First-principles data

orthorhombic Rh₃AuZn₄ (Pmmm, no. 47), Cd-for-Au substitution (CdAu), site fraction 1/4 by GGA-PBEsol => substitution energy 0.5 eV
tetragonal SrCuGaN (100) surface (P4/nmm, no. 129), t_film = 15.0 Å by HSE => electronic density of states near the Fermi level (within about 0.2 eV) 0.256 states/eV per atom
tetragonal NbMo₃ (P4/mmm, no. 123), neutral Nb vacancy (VNb), simulation box of 32 atoms by r²SCAN => mean outward relaxation of the nearest neighbours around the defect -0.041 Å, greatest distance moved by any host atom 0.042 Å
monoclinic V₂AgGa (P2₁/m, no. 11) by r²SCAN => formation enthalpy 0.0 eV per atom
Cs2NaFeCl6 double perovskite (Fm-3m), (110) surface, 7.3 Å film by GGA-PBEsol => specific surface energy 0.2 J/m2
ZrV2WN2 (Pmma) by r2SCAN+SOC => electronic density of states near the Fermi level (within about 0.4 eV) 0.481 states/eV per atom
2H-TaSe₂ (P6₃/mmc, no. 194), Sc-for-Ta substitution (ScTa), site fraction 1/8 by HSE06+D3(BJ) (remark: doubtful: the cells may differ in a second way, such as a distortion that only some of them made, so their differences needn't come from the stated change) => electronic density of states near the Fermi level (within about 0.4 eV) 0.289 states/eV per atom
AlNbO4 (P2/c) by GGA-PBEsol => bulk elastic modulus 209 GPa
hexagonal HfCu₂ (P6/mmm, no. 191) by HSEsol => calculated bandgap energy 0.0 eV
monoclinic Ti₅O (C2/c, no. 15) by r²SCAN => electronic density of states near the Fermi level (within about 0.4 eV) 0.761 states/eV per atom
Ag4SnSe5 (I4/m) by HSE => electronic density of states near the Fermi level (within about 0.4 eV) 0.341 states/eV per atom
hexagonal Nb₂Mn₃Al (101̄0) surface (P6₃/mmc, no. 194), t_film = 12.5 Å by HSE => electronic density of states near the Fermi level (within about 0.2 eV) 0.536 states/eV per atom, spin polarization P close to the Fermi level -16.49 %, largest on-site spin moment 4.030 μB